DFT results

Calculations on an I atom (in ITi; bonded to Ti) of reacted TiI4 (split into ITi (on O and Ru) and 3 × I (on Ru)) on O(2×2)/Ru(0001) surface with hcp-site O at 1/4 ML coverage (coverage 0.99 × 10¹⁴ cm⁻²) with PBEsol ΔSCF on r2SCAN+rVV10 geometries (remark: its lab check passed, but had no case like this; other products may be lower) yield a BE(I 3d5/2) relative to the Fermi edge with single-line experimental calibration of 619.09 eV.

With DD-RSH-CAM, we obtain for Mo_Al in AlN (aluminum nitride) (remark: less sure for a partly filled d or f shell) a (0/-) CTL above the VBM of 4.86 eV, a (0/-) CTL below the CBM of 1.53 eV, a (-/2-) CTL above the VBM of 5.69 eV and a (-/2-) CTL below the CBM of 0.71 eV.

Calculations on a Ga atom (bonded to 4 O at 1.83 to 1.87 Å) (the 3rd highest in coupling of 3 such) in amorphous-phase Ga₂O₃ (quenched structure 4, no defects) with r2SCAN with semicore states (remark: such values missed their lab check; a learned potential made the glass) yield a ⁷¹Ga quadrupole coupling constant (C_Q) of 13.5 MHz.

With scalar-relativistic MP2, we obtain for an isolated pair of neutral F and La atoms (lowest electronic state found, head-on collision, by centre-of-mass energy) (remark: not checked against measurements; the basis may hold a barely bound electron too tightly) a r_min at 3000 eV of 0.327 angstrom.

Calculations on an In atom (bonded to 6 O at 2.08 to 2.36 Å) in amorphous InGaZnO_x (In/Ga/Zn molar ratio 1/1/4) (quenched structure 4, no defects) with r2SCAN with semicore states (remark: such values missed their lab check, which had only other elements; a learned potential made the glass; the sign means little, as η is near 1) yield a ¹¹⁵In nuclear quadrupole coupling constant (C_Q) of 258 MHz.

Calculations on Ga on Rh's site at the intrinsic stacking fault on (111) in Rh (Fm-3m) with r2SCAN yield a net atomic charge of Ga from Bader analysis, site nearest the fault plane of 0.68 e, a nearest-neighbor distance of Ga on the site nearest the fault plane of 2.683 angstrom, a Bader charge of Ga far from the fault of 0.68 e, a dNN(Ga) far from the fault of 2.682 angstrom and a V_rel (far from the fault) of 0.2 Å^3.

Calculations on the gas-phase ion-pair formation e⁻ + SiHMe(OEt)2 → SiH(OEt)2⁺ + CH3⁻ + e⁻ with r2SCAN-D4//ωB97X-D3(BJ) (remark: not checked against measurements) yield a thermochemical threshold Eth(0 K) of 10.13 eV.

With r2SCAN+rVV10, we obtain for one CO molecule in reduced-density amorphous SiO₂ (lowest-energy site in one cell, centered 3.31 Å from the nearest atom of the pristine glass, shortest contact C–O 3.21 Å) (remark: not checked against measurements; the glass is a bond-switching model) a gas insertion energy E_ins (w.r.t. the free gas, negative for binding) of -0.32 eV and a zero-point energy (ZPE) contribution to the energy of solution of 0.02 eV.

With r2SCAN+rVV10, we obtain for the reaction NH3(g) → NH2* + H* (dissociative adsorption) at two neighbouring top atoms (bare Si and bare Si) on H/Si(111) surface, H-covered everywhere but the reaction site (surface cell area 1.15 nm²) (remark: this method missed its lab check on barriers) an activation energy from the adsorbed state of 0.44 eV, a relative energy of the transition state (zero = separated reactants) of -0.98 eV and an activation energy for the back reaction of 1.57 eV.

Calculations on an unsupported MgO(110) film (NaCl structure, Fm-3m, 10 cation layers) (both faces substituted, each with 2 × (NH instead of O) per 50 Å², 2×2 cell) with PBEsol on r2SCAN+rVV10 geometries (remark: not checked against measurements; sensitive to the arrangement of H) yield an absolute vacuum-level difference between the two surfaces of 0.21 eV.

With B3LYP-D4/C-PCM, we obtain for the first transition state in the aqueous cleavage of the Ga-As bond of Ga(OH)2(H2O)-AsH2 (a cluster model of GaAs) by acetic acid (3 further explicit waters, etchant at 1 mol/L, a path on which the metal first binds the new group; at this point: 3 H transfers) a d(Ga–As) for the bond to the leaving group of 2.446 angstrom and an imaginary frequency (absolute value) of 1068 cm^-1.

Calculations on the 180° domain wall on (010) in polar orthorhombic (Pca21) ZrO₂ (unflipped tetragonal pattern, half-cell-shifted polar layers, under 0% (a) and -1.5% (b) strain orthogonal to the polar axis) with PBEsol (remark: not checked against measurements) yield a domain-wall energy of 299.8 mJ/m², an Em of the whole wall for one step, with O retained in its cation tetrahedron of 57.1 mJ/m² and a ΔP across the wall (O staying in its cation tetrahedron) of 114.6 μC/cm².

With PBEsol + Boltzmann transport, we obtain for Pd₂MgCa₂ (Immm, #71) (remark: the same calculation in r2SCAN missed its lab check) a ρph along the a axis at 373 K of 7.27 μΩ·cm, a phonon-limited electrical resistivity along b at 373 K of 8.56 μΩ·cm, a c-axis phonon-limited resistivity at 373 K of 10.6 μΩ·cm and a direction-averaged phonon-limited resistivity at 373 K of 8.60 μΩ·cm.

Calculations on MoOCl₄ on Cl-precovered Mo(110) (8.0 Cl/nm²) (1.12 nm² surface supercell) with rev-vdW-DF2 (remark: the layer rearranges into a higher form than its reference, and a lower one may exist; an adsorbed state may be short-lived) yield a sum of net atomic Bader charges over the adsorbate of -1.22 e, an adsorption-induced work function change of 0.85 eV and a top harmonic vibrational frequency of the adsorbed species of 469 cm^-1.

Calculations on an O atom (bonded to 3 In and 1 Zn at 2.11 to 2.23 Å) in amorphous In-Ga-Zn oxide (In:Ga:Zn = 3:1:1) (defect-free, quenched sample 4) with r2SCAN with semicore states (remark: such values missed their lab check; a learned potential made the glass) yield a C_Q(¹⁷O) of 2.40 MHz.

Calculations on the gas-phase formation of SiH₃I and SiH₂IN(CH₃)₂ from SiH₃N(CH₃)₂ and SiH₂I₂ via ligand exchange with r2SCAN-D4//ωB97X-D3(BJ) (remark: not checked against measurements) yield an enthalpy of activation at 298 K (singlet pathway, from separated reactants) of 46.9 kJ/mol.

With transition-state theory on RPBE//r2SCAN+rVV10, we obtain for the reaction O-Hf(C5H5)(NMe2)2* + H2O → O-Hf(C5H5)(NMe2)(OH)* + HNMe2 (co-reactant's ligand exchange; following O-H* + HfCp(NMe2)3 → O-Hf(C5H5)(NMe2)2* + HNMe2; the grafted Hf is bonded to two O and one OH of the surface) on hydroxylated monoclinic HfO₂(001) surface with a bridging OH density of 7.6 nm⁻² (surface cell area 1.06 nm²) (remark: r2SCAN+rVV10 missed its lab check on barriers; a higher saddle may lie on the way; the barrier may be largely the molecule's release from another site) a decadic logarithm of the rate per available site in 1/s, from the gas phase over the barrier, at 1 Torr and 100 °C of -9.4, a decadic logarithm of the rate per available site in 1/s, from the gas phase over the barrier, at 1 Torr and 200 °C of -7.0, a decadic logarithm of the rate per available site in 1/s, from the gas phase over the barrier, at 1 Torr and 300 °C of -5.5 and a decadic logarithm of the rate per available site in 1/s, from the gas phase over the barrier, at 1 Torr and 400 °C of -4.4.

With LC-ωPBE-D3(BJ)/SMD//B3LYP-D4, we obtain for the aqueous cleavage of the Si-H bond of Si(OSiH3)3-H (a cluster model of silicon's native oxide) by water (helped by H3PO4) (3 further explicit waters, etchant at 1 mol/L, associative path) (remark: this method missed its lab check) a Gibbs free energy barrier at 25 °C (largest rise from the reactants or any preceding minimum) of 108.3 kJ/mol and a log₁₀(k_TST/s⁻¹) per bond (25 °C, [etchant] = 1 M) of -6.2.

Calculations on an added carbon atom in amorphous Ta₃₆Si₁₄N₅₀ (mean over cells, at the highest saddle of the easiest endless path) with r2SCAN (remark: a learned potential made the glass) yield a distance from C to the nearest host atom of 1.54 Å and a coordination number of C of 4.3.

With rev-vdW-DF2, we obtain for the reaction cyclo[C(CH2CH3)(SiH2)CHCHCHCH]* → (EtCp)* + SiH2* on Si-terminated CoSi2(111) (remark: this method missed its lab check) an ETS − EIS, with the adsorbed reactant as initial state of 0.45 eV.

Calculations on an N atom (bonded to 2 C and Mo, and to Si of the surface) of intact adsorbed Mo(NMe2)4 on a-Si₃N₄ with 4.3 NH₂/nm² and 4.3 NH/nm² (coverage 0.86 × 10¹⁴ cm⁻²) with r2SCAN ΔSCF on r2SCAN+rVV10 geometries (remark: not checked against measurements; one small patch, and a learned potential made the glass; the surface is metastable, as it has a lower form; partly dissociated, with a bond stretched by over 18%; a bond of the surface opens) yield a core-level N 1s binding-energy shift (relative to N bonded to 2 C and Mo in gaseous Mo(NMe2)4) of 0.46 eV, an initial-state part of the N 1s shift (relative to N bonded to 2 C and Mo in gaseous Mo(NMe2)4) of 1.19 eV and a final-state (screening) part of the N 1s shift (relative to N bonded to 2 C and Mo in gaseous Mo(NMe2)4) of -0.73 eV.

Calculations on an isolated pair of neutral O and Co atoms (lowest electronic state found, head-on collision, by centre-of-mass energy) with scalar-relativistic CCSD(T) (remark: not checked against measurements) yield a r_min at 1000 eV of 0.3795 angstrom and a r_min at 3000 eV of 0.2362 angstrom.

Calculations on the aqueous cleavage of the Ge-O bond of Ge(OH)3-OSi(OH)3 (a cluster model of SiGe's oxide) by HF (3 further explicit waters, etchant at 1 mol/L, associative path) with ωB97M-V/SMD//B3LYP-D4 (remark: this method missed its lab check) yield a gas-phase ΔEel part of the activation Gibbs energy at 25 °C of -56.1 kJ/mol, an implicit solvation term in ΔG‡ (25 °C) of 15.5 kJ/mol, a vibrational zero-point term in the activation Gibbs energy at T = 25 °C of 11.4 kJ/mol, a thermal enthalpy contribution to the Gibbs free energy of activation at 25 °C of -4.6 kJ/mol and a −TΔS‡ at 25 °C of 63.9 kJ/mol.

With HSE06, we obtain for Mg and V co-doped wurtzite AlN (25% and 12.5% of cation sites, respectively) (fully relaxed, single Al₃₀Mg₁₂V₆N₄₈ SQS) (remark: not checked against measurements) a unit-cell dimension a of 3.179 angstrom and a c lattice parameter of 5.024 angstrom.